Computed values

At the r²SCAN+rVV10 level, the removal of one surface atom as SiH3(g) on Si(111) terminated with 1 ML H (one per top Si atom) and carrying an extra 6.9 H/nm² (1.15 nm² cell) (remark: not checked against measurements; a rebuilt layer, which a real surface needn't reach; an upper bound) shows an E_rem, lowest value among the sites found, any ligands sourced from the surface of 2.41 eV.